First-principles data

r²SCAN+rVV10 and r²SCAN predicts that Ba₂YInTe₅ (No. 36) has an elastic constant (C44) of 14.6 GPa, an elastic constant (C55) of 29.4 GPa and an elastic constant (C66) of 19.3 GPa. r²SCAN+rVV10 and r²SCAN predicts that Ca₂MgAs₂ (No. 36) has an elastic constant (C44) of 30.0 GPa, an elastic constant (C55) of 41.4 GPa and an elastic constant (C66) of 39.8 GPa. r²SCAN+rVV10 and r²SCAN gives Ag₂HgSiSe₃S (No. 8) an elastic constant (C44) of 14.5 GPa, an elastic constant (C55) of 18.0 GPa, an elastic constant (C66) of 7.6 GPa, an elastic constant (C15) of 2.2 GPa, an elastic constant (C25) of 3.0 GPa and an elastic constant (C35) of 2.4 GPa. r²SCAN+rVV10 and r²SCAN predicts that selenium (Se) (No. 20) has an elastic constant (C44) of 13.8 GPa, an elastic constant (C55) of 3.1 GPa and an elastic constant (C66) of 4.0 GPa. r²SCAN+rVV10 and r²SCAN gives magnesium indium telluride (MgIn₂Te₄) (No. 82) an elastic constant (C11) of 37.5 GPa, an elastic constant (C12) of 20.6 GPa, an elastic constant (C13) of 22.8 GPa, an elastic constant (C33) of 41.3 GPa, an elastic constant (C44) of 20.8 GPa and an elastic constant (C66) of 19.9 GPa. r2SCAN gives potassium yttrium polyphosphate (KYP₄O₁₂) (No. 4) an elastic constant (C11) of 108 GPa, an elastic constant (C12) of 20.7 GPa, an elastic constant (C13) of 38.1 GPa, an elastic constant (C22) of 100 GPa, an elastic constant (C23) of 35.3 GPa and an elastic constant (C33) of 116 GPa. r²SCAN+rVV10 and r²SCAN predicts that cadmium bromide (CdBr₂) (No. 186) has an elastic constant (C11) of 52.6 GPa, an elastic constant (C12) of 20.6 GPa, an elastic constant (C13) of 10.4 GPa, an elastic constant (C33) of 23.9 GPa and an elastic constant (C44) of 6.2 GPa. r²SCAN+U and HSE06 gives SrLaMnNbO₆ (No. 7) an elastic constant (C11) of 242 GPa, an elastic constant (C12) of 106 GPa, an elastic constant (C13) of 113 GPa, an elastic constant (C22) of 210 GPa, an elastic constant (C23) of 106 GPa and an elastic constant (C33) of 225 GPa. r2SCAN predicts that K₃B₃O₄(OH)₄·2H₂O (No. 36) has an elastic constant (C44) of 9.4 GPa, an elastic constant (C55) of 12.2 GPa and an elastic constant (C66) of 19.3 GPa. r²SCAN+rVV10 and r²SCAN predicts that Mg₂Cd₂Te₃Se (No. 5) has an elastic constant (C46) of 0.0 GPa. r2SCAN predicts that As₂Te₂O₉ (No. 9) has an elastic constant (C11) of 131 GPa, an elastic constant (C12) of 43.6 GPa, an elastic constant (C13) of 24.9 GPa, an elastic constant (C22) of 90.8 GPa, an elastic constant (C23) of 34.9 GPa and an elastic constant (C33) of 63.8 GPa. r2SCAN predicts that 4H-zinc selenide has an elastic constant (C11) of 108 GPa, an elastic constant (C12) of 49.3 GPa, an elastic constant (C13) of 37.2 GPa, an elastic constant (C33) of 124 GPa and an elastic constant (C44) of 25.4 GPa. r2SCAN gives Cu2HgSiSe4 (Pmn21) an elastic constant (C11) of 99.7 GPa, an elastic constant (C12) of 52.4 GPa, an elastic constant (C13) of 43.0 GPa, an elastic constant (C22) of 97.2 GPa, an elastic constant (C23) of 39.7 GPa and an elastic constant (C33) of 127 GPa. r2SCAN gives LT-zirconium molybdate an elastic constant (C11) of 117 GPa, an elastic constant (C12) of 49.3 GPa, an elastic constant (C13) of 41.5 GPa, an elastic constant (C22) of 68.4 GPa, an elastic constant (C23) of 39.9 GPa and an elastic constant (C33) of 115 GPa. r²SCAN+U and PBEsol+U predicts that Bi3FeO7 (P21) has an elastic constant (C44) of 65.7 GPa, an elastic constant (C55) of 56.8 GPa, an elastic constant (C66) of 53.2 GPa, an elastic constant (C15) of 9.0 GPa, an elastic constant (C25) of -3.9 GPa and an elastic constant (C35) of 5.3 GPa. r2SCAN gives silica (SiO₂) (No. 217) an elastic constant (C11) of 61.9 GPa, an elastic constant (C12) of -1.2 GPa and an elastic constant (C44) of 19.9 GPa. r2SCAN predicts that zinc sulfide (ZnS) (No. 156) has an elastic constant (C11) of 130 GPa, an elastic constant (C12) of 60.2 GPa, an elastic constant (C13) of 45.4 GPa, an elastic constant (C33) of 147 GPa, an elastic constant (C44) of 30.6 GPa and an elastic constant (C14) of 0.0 GPa. r2SCAN predicts that Ga₅As₂PS₃ (No. 25) has an elastic constant (C44) of 30.5 GPa, an elastic constant (C55) of 45.2 GPa and an elastic constant (C66) of 15.9 GPa. r²SCAN+rVV10 and r²SCAN predicts that ZnMoTeO₆ (No. 18) has an elastic constant (C44) of 19.9 GPa, an elastic constant (C55) of 21.9 GPa and an elastic constant (C66) of 51.1 GPa. r2SCAN gives BaZrGe₂O₇ (No. 5) an elastic constant (C46) of 18.1 GPa. r²SCAN+rVV10 and r²SCAN gives trithallium lead pentabromide (Tl₃PbBr₅) (No. 19) an elastic constant (C11) of 34.5 GPa, an elastic constant (C12) of 20.1 GPa, an elastic constant (C13) of 18.3 GPa, an elastic constant (C22) of 35.0 GPa, an elastic constant (C23) of 19.1 GPa and an elastic constant (C33) of 35.7 GPa. r2SCAN predicts that In(NO3)3 (Cc) has an elastic constant (C44) of 15.6 GPa, an elastic constant (C55) of 13.4 GPa, an elastic constant (C66) of 10.4 GPa, an elastic constant (C15) of 2.1 GPa, an elastic constant (C25) of -8.0 GPa and an elastic constant (C35) of -0.5 GPa. r²SCAN+rVV10 and r²SCAN predicts that wurtz-stannite AgCd₂GaSe₄ has an elastic constant (C44) of 12.8 GPa, an elastic constant (C55) of 13.4 GPa and an elastic constant (C66) of 14.4 GPa. r2SCAN predicts that Mg₂AlTaN₄ (No. 31) has an elastic constant (C11) of 286 GPa, an elastic constant (C12) of 111 GPa, an elastic constant (C13) of 105 GPa, an elastic constant (C22) of 266 GPa, an elastic constant (C23) of 109 GPa and an elastic constant (C33) of 187 GPa. r²SCAN and HSE06 gives ZnMnGa4S8 (C2) an elastic constant (C11) of 87.4 GPa, an elastic constant (C12) of 38.8 GPa, an elastic constant (C13) of 13.4 GPa, an elastic constant (C22) of 74.9 GPa, an elastic constant (C23) of 38.9 GPa and an elastic constant (C33) of 87.5 GPa. r²SCAN+U+rVV10 and HSE06 gives molybdenum oxytrifluoride (MoOF₃) (No. 8) an elastic constant (C11) of 176 GPa, an elastic constant (C12) of 10.1 GPa, an elastic constant (C13) of 110 GPa, an elastic constant (C22) of 47.6 GPa, an elastic constant (C23) of 10.5 GPa and an elastic constant (C33) of 179 GPa. r2SCAN predicts that ordered Sr₁.₂₅Ca₀.₇₅Si (No. 6) has an elastic constant (C11) of 59.6 GPa, an elastic constant (C12) of 18.2 GPa, an elastic constant (C13) of 19.4 GPa, an elastic constant (C22) of 68.1 GPa, an elastic constant (C23) of 28.5 GPa and an elastic constant (C33) of 61.8 GPa. r2SCAN predicts that SnV₄O₁₂ (No. 5) has an elastic constant (C46) of 0.6 GPa. r2SCAN predicts that ScVCo₂Sb₂ (No. 31) has an elastic constant (C44) of 72.4 GPa, an elastic constant (C55) of 67.2 GPa and an elastic constant (C66) of 89.2 GPa. r²SCAN+rVV10 and r²SCAN gives ordered Sn₀.₇₅Ge₀.₂₅Se (No. 6) an elastic constant (C46) of 1.7 GPa. r²SCAN and HSE06 gives La₁₃Gd₃O₂₄ (No. 5) an elastic constant (C11) of 185 GPa, an elastic constant (C12) of 98.4 GPa, an elastic constant (C13) of 82.8 GPa, an elastic constant (C22) of 170 GPa, an elastic constant (C23) of 99.6 GPa and an elastic constant (C33) of 187 GPa. r²SCAN+rVV10 and r²SCAN predicts that BaZnOTe (No. 186) has an elastic constant (C11) of 89.3 GPa, an elastic constant (C12) of 51.3 GPa, an elastic constant (C13) of 31.4 GPa, an elastic constant (C33) of 65.5 GPa and an elastic constant (C44) of 21.2 GPa.